Q: What does hybrid DFT (HSE06) give for near-interfacial H_i defect in an a-HfO2/a-In3GaZn2O8 stack (0.6 Å into the amorphous HfO2 from interface 1, bonded to 1 O at charge +1, bonded to 2 Hf + 1 Zn at charge -1) (remark: one site in one model; a metastable level; this method missed its lab check; includes rebonding)?
A: The vertical level above valence band of amorphous In3GaZn2O8 (charge -1 to 0) is -0.05 eV, the relaxation energy after the vertical transition (charge -1 to 0) is 1.44 eV and the mass-weighted displacement ΔQ between the charge states (0/-1) is 8.1 amu^½ Å.